DFT results

Formula, Case, Method, Remark, Position of the -1/-2 charge transition level relative to the valence-band maximum of 4H-SiC [eV], Position of the -2/-3 charge transition level relative to the valence-band maximum of 4H-SiC [eV]
Si vacancy near the SiO2 interface on both polar faces of 4H-SiC (model 4), "1.3 Å deep in 4H-SiC from interface 2, SiO2 on the (000-1) C face, 4-fold C-coordinated site", r²SCAN, one site in one model; one charge is only metastable; the defect moves or rebonds away from this site; the same calculation in HSE06 missed its lab check, 3.14, 3.51